Calculated properties

Compound  Space group  System  Method  Remark  Result
orthorhombic Ru₂Si  Pnma, no. 62  unsupported (010) film with a thickness of 0.8 nm, made, number of atomic layers: 4, T: 300 K, transport axis: [100]  PBEsol on rescaled r2SCAN geometries  not checked against measurements  ballistic conductance per width (Fermi level shifted by -0.2 eV) 3.21 G₀/nm; ballistic conductance per width (Fermi level shifted by -0.1 eV) 3.66 G₀/nm; ballistic conductance per width (Fermi level shifted by +0.1 eV) 4.52 G₀/nm; ballistic conductance per width (Fermi level shifted by +0.2 eV) 4.83 G₀/nm
reaction Si₃H₈* → SiH₃SiHSiH₃* + H* on Si-terminated CoSi₂(111) precovered with 3.4 acac per nm²  -  1.49 nm² cell, acac: acetylacetonate  harmonic transition-state theory on RPBE//rev-vdW-DF2  the layer has a lower arrangement that the search missed; the barrier may be too high, as the path starts above the reactants' lowest state; the surface itself rearranges; the layer rearranges into a higher form than its reference, and a lower one may exist; the barrier may be too low, as DFT didn't follow the whole path  log10 of the reaction probability per collision from the gas (300 °C, if the layer doesn't block it) -26.8